Calculated properties

Formula, Space group, System, Functional, Remark, Result
cubic WPdNi4, "F-43m, cubic", "neutral vacancy on the W sublattice, 24-atom cell", r2SCAN+rVV10, -, density of states within about 0.4 eV of the Fermi level 0.965 states/eV per atom
orthorhombic Sr2Ag3Zn4Sn, "C222, orthorhombic", "Zn-site Ni (site 1 of 3), 1 in 12", DFT (r2SCAN), -, density of states within about 0.4 eV of the Fermi level 0.435 states/eV per atom
monoclinic ordered HfSe1.5Te0.5, "Cm, monoclinic", "neutral vacancy on the Se sublattice (site 2 of 6), 36-atom cell", rVV10, -, density of states within about 0.4 eV of the Fermi level 0.343 states/eV per atom
C15 ZrMo2, -, -, DFT-LDA, -, density of states within about 0.4 eV of the Fermi level 0.655 states/eV per atom
triclinic TaSn2S4Se2, "P1, triclinic", -, DFT (r2SCAN), -, density of states within about 0.4 eV of the Fermi level 0.217 states/eV per atom
trigonal Hf6CN, "P-31c, trigonal", "Hf-site Pb, 1 in 24", OFR2, -, density of states within about 0.4 eV of the Fermi level 0.666 states/eV per atom
tetragonal ordered Rh3Mg2In0.5Ga0.5, "I4/mmm, tetragonal", -, optB88-vdW, -, density of states within about 0.4 eV of the Fermi level 0.462 states/eV per atom
tetragonal Zr2AuZn, "I4/mmm, tetragonal", "neutral vacancy on the Zn sublattice, 32-atom cell", hybrid DFT (HSE06), -, density of states within about 0.4 eV of the Fermi level 0.809 states/eV per atom
Mg6CoSn2, P-62m, "Au substituting for Mg (13-fold site), 1 in 18", hybrid DFT (HSE06), -, density of states within about 0.4 eV of the Fermi level 0.280 states/eV per atom
tetragonal Sr2Pd4As3, "I-4m2, tetragonal", "Pd-site In (3-fold site), 1 in 20", DFT (PBEsol), -, density of states within about 0.4 eV of the Fermi level 0.399 states/eV per atom
monoclinic Sc2PtRh7In6, "Pm, monoclinic", -, HSEsol, "doubtful: the cells may differ in a second way, such as a distortion that only some of them made, so their differences needn't come from the stated change", density of states within about 0.4 eV of the Fermi level 0.248 states/eV per atom
orthorhombic Co2Pt3Cu7, "Cmmm, orthorhombic", -, DFT (PBEsol), -, density of states within about 0.4 eV of the Fermi level 0.828 states/eV per atom; spin polarisation near the Fermi level -48.79 %; largest spin moment on one atom 1.632 μB; energy of mixing from Co5Cu7 and Pt5Cu7 in the Cmmm structure -19.25 meV/atom
1T-PtSe2, P-3m1, "Sb substituting for Pt, 1 in 9", GFN1-xTB (tight binding), -, density of states within about 0.4 eV of the Fermi level 0.319 states/eV per atom
Ba2Ti5O9, P4/mmm, "La substituting for Ba, 1 in 4", hybrid DFT (HSE06), -, density of states within about 0.4 eV of the Fermi level 0.206 states/eV per atom
triclinic Y6Si2SbTe3, "P-1, triclinic", "neutral vacancy on the Te sublattice (site 2 of 2), 36-atom cell", BEEF-vdW, -, density of states within about 0.4 eV of the Fermi level 0.338 states/eV per atom
TaSnS2Se2, P-3m1, "neutral Sn-on-Ta antisite, 24-atom cell", revTPSS, -, density of states within about 0.4 eV of the Fermi level 0.261 states/eV per atom
cubic ScFe4Ga, "F-43m, cubic", "Sc-site W, 1 in 4", HISS, -, density of states within about 0.4 eV of the Fermi level 0.330 states/eV per atom; spin polarisation near the Fermi level -17.83 %; net spin moment of the cell 40.7 μB; largest spin moment on one atom 3.012 μB
tetragonal Pd5Au2Cu, "I4/mmm, tetragonal", "Pd-site Pt (next to 4 Au and 8 Pd), 1 in 20", r2SCAN+SOC, -, density of states within about 0.4 eV of the Fermi level 0.949 states/eV per atom
tetragonal ordered Ba1.5Ca0.5Mg, "P4/mmm, tetragonal", "neutral vacancy on the Ca sublattice, 24-atom cell", r2SCAN+SOC, -, density of states within about 0.4 eV of the Fermi level 1.111 states/eV per atom
orthorhombic Y6CoCu5, "Immm, orthorhombic", -, r2SCAN+rVV10, -, density of states within about 0.4 eV of the Fermi level 0.662 states/eV per atom
rhombohedral SrB2NbO6, "R-3, rhombohedral", "neutral vacancy on the O sublattice, 30-atom cell", BEEF-vdW, -, density of states within about 0.4 eV of the Fermi level 0.401 states/eV per atom
tetragonal La2Ta2O5Se2, "I4/mmm, tetragonal", "neutral vacancy on the Ta sublattice, 33-atom cell", DFT (r2SCAN), -, density of states within about 0.4 eV of the Fermi level 0.091 states/eV per atom
monoclinic NbWMoSe6, "Cm, monoclinic", -, optB88-vdW, -, density of states within about 0.4 eV of the Fermi level 0.396 states/eV per atom
tetragonal Y4Zn4AlPb, "P4/m, tetragonal", -, vdW-DF3-opt2, doubtful, density of states within about 0.4 eV of the Fermi level 0.685 states/eV per atom